First-principles data

* ordered Si0.5Ge0.5S2 (I4_1/a): rVV10 minimum optical phonon frequency ω_min at the Γ point (imaginary modes negative) 42.35 cm⁻¹
* Pb2ZnSe2Te (P-3m1): r2SCAN-L heat of formation -0.48 eV/atom
* LiFeF6 (R-3): PBEsol0 minimum optical phonon frequency ω_min at the Γ point (imaginary modes negative) 84.78 cm⁻¹
* ordered Sr2Ge0.5Sn0.5 (R-3m): SOGGA11-X computed E_g 2.20 eV
* MgZn4S4Se (R3m): r2SCAN crystallographic density D_x 3.942 g/cm^3, mean NN distance 2.362 angstrom, a-axis lattice constant 3.876 angstrom, c 47.89 angstrom, average distance from the Mg site to its 4 nearest neighbors 2.471 angstrom
* Zn2HfSnO6 (P2_1/c): r2SCAN (remark: doubtful) reciprocal of the direction-averaged inverse hole effective mass 1.524 m_0
* ZrSn2S4Se2 (P3m1), uniaxial strain ε = +1.5% along [11-20]: HSE06+D3(BJ) computed E_g 1.20 eV
* WSn3S6Te2 (P3m1): PBEsol+SOC density of states within about 0.4 eV of the Fermi energy 0.226 states/eV per atom
* chalcopyrite silver aluminum selenide: r2SCAN+D3(BJ)-ATM static ε_r 8.3
* CaLa2TiO6 (C2/m): HSE06 computed E_g 4.81 eV
* In2GaAlP4 (I-4): r2SCAN+SOC volume 22.9 Å^3/atom
* ZrCoZn (Cmcm), uniaxial strain ε = +1.6% along [001]: r2SCAN density of states within about 0.2 eV of the Fermi energy 0.548 states/eV per atom, energy relative to the unstrained structure 1.945 meV atom⁻¹, applied uniaxial stress (σ > 0 for tension) 2.508 GPa
* Ag2MgGeSe2Te2 (C2): GW (G₀W₀@r2SCAN) computed E_g 1.05 eV
* LaPtI (P-3m1), +0.75% isotropic strain within the (0001) plane: MACE-MPA-0+D3(BJ) (machine-learned potential) energy relative to the unstrained structure 0.736 meV atom⁻¹, mean in-plane normal stress in the tension-positive convention 0.493 GPa
* SrLaPt2P2 (P-3m1): PBEsol in-plane ρλ product 17.98 10⁻¹⁶ Ω m², c-axis resistivity–mean free path product 669.6 10⁻¹⁶ Ω m², Poisson's ratio (Voigt–Reuss–Hill average) 0.314, longitudinal acoustic velocity (polycrystalline average) 4.298 km s⁻¹, polycrystalline transverse sound velocity 2.237 km s⁻¹, Debye temperature from elastic constants 270.1 K
* CaSr2InO (P4/mmm): MACE-MPA-0 (machine-learned potential) volume 26.9 Å^3/atom